## near-interfacial V_O in an amorphous ZrO2/Al2O3 bilayer, both layers amorphous, 3.1 Å into the amorphous Al2O3 from interface 2, at a site bonded to 3 Al
HISS results
remark: one site in one model; a metastable level in HSE06; the defect moves or rebonds away from this site; not converged with the cell's size; a lower structure may be missing; the same calculation in HSE06 missed its lab check
Fermi level above the amorphous ZrO2 VBM at which charge states +2 and +1 have equal formation energy: 5.53 eV

## interstitial H near the interface of amorphous ZrO2 on amorphous SiO2, 1.3 Å into the amorphous SiO2 from interface 1, bonded to 1 O at charge +1, bonded to 1 Si at charge -1
HSE results
remark: one site in one model; a metastable level; the H stays a proton, with its electrons on the stack's own atoms; its depth differs with its charge; this method missed its lab check
Fermi level above the amorphous ZrO2 VBM at which charge states 0 and -1 have equal formation energy: 2.26 eV
trap depth below the conduction band of amorphous ZrO2, 0/-1 transition: 2.80 eV
Fermi level above the amorphous SiO2 VBM at which charge states 0 and -1 have equal formation energy: 3.03 eV
trap depth below the conduction band of amorphous SiO2, 0/-1 transition: 4.45 eV